hybrid DFT (HSE06) predicts that a Ti–Hf defect pair (Ti_Al–Hf_Al) in wurtzite AlN has a total magnetic moment in charge state +2 of 0 μB, a total magnetic moment in charge state +1 of 1 μB and a total magnetic moment in charge state 0 of 2 μB.
DFT (r2SCAN) gives the neutral Sc vacancy in scandium manganese aluminum silicide Sc3MnAl3Si2 (P-62m) (Sc-rich limit) an unrelaxed E_form of 3.39 eV and a ΔM_tot of 0.5 μB.
r2SCAN+U+rVV10 predicts that MnIBr4 (C2/c) has a DOS(E_F) (with SOC) of 0.42 per eV per atom.
r2SCAN with HSE06 band edges predicts that As on the vanadium site in Ag2VO2(AsO4) (P-1) (remark: further charges may be stable) has a charge-state transition level (+/0) referenced to the VBM of 0.66 eV and a charge-state transition level (+/0) under the CBM of 2.25 eV.
hybrid DFT (HSE06) predicts that a (100)-oriented surface of copper aluminum sulfide CuAl5S8 (F-43m) (outermost layer half a plane of Cu, subsurface 2 S, from the bulk band edges) has a VBM depth below vacuum of 6.06 eV.
DFT (r2SCAN) gives interstitial Cr diffusion in lanthanum oxide La2O3 (P-3m1) (hexagonal, charge state +3, unpaired electrons: 3) (remark: The lowest form's or the saddle's largest moves, in the smaller cell and then in HSE06, add up to over 0.8 Å, so HSE06's value is less sure) an E_mig within the (0 0 1) plane of 1.44 eV and an upper limit on E_mig for 3D diffusion of 2.62 eV.
r2SCAN+rVV10 with HSE06 band edges gives C on Sb's site in Li2Ba2SbAs (P-6m2) (in the growth that favours it most) a formation energy (charge +1, Fermi level at VBM) of 2.56 eV, a formation energy (charge 0, Fermi level at VBM) of 2.75 eV and a formation energy (charge -1, Fermi level at VBM) of 3.43 eV.
hybrid DFT (HSE06) predicts that a H–Mn defect pair (H_i–Mn_Ga) in hexagonal GaN has a charge-state transition level (2+/+) referenced to the VBM of 0.22 eV, a charge-state transition level (2+/+) under the CBM of 2.97 eV, a charge-state transition level (+/0) referenced to the VBM of 1.08 eV and a charge-state transition level (+/0) under the CBM of 2.11 eV.
PBE0 gives a P–Ga defect pair (P_Si–Ga_Si) in α-quartz SiO2 (P3_221) an E_b for (Ga_Si–P_Si) (q = +1) formed from Ga_Si (q = 0) + P_Si (q = +1) (energy cost of separating the pair) of 0.52 eV and an E_b for (Ga_Si–P_Si) (q = 0) formed from Ga_Si (q = -1) + P_Si (q = +1) (energy cost of separating the pair) of 1.43 eV.
r2SCAN+rVV10 with HSE06 band edges gives a Li-on-Cd substitution in copper cadmium tin telluride Cu2CdSnTe4 (I-42m) a charge-state transition level (0/-) referenced to the VBM of 0.04 eV and a charge-state transition level (0/-) under the CBM of 0.67 eV.
hybrid DFT (HSE06) predicts that a (010)-oriented surface of cesium manganese telluride Cs2Mn3Te4 (Ibam) (outermost layer Mn, subsurface CsTe2, from the bulk band edges) has an E_vac − E_CBM of 2.86 eV.
DFT (r2SCAN) gives a neutral Sn vacancy in Y3Sn4 (Cmcm) (site 4a at 0 0 0, Sn-rich) an unrelaxed E_form of 1.28 eV.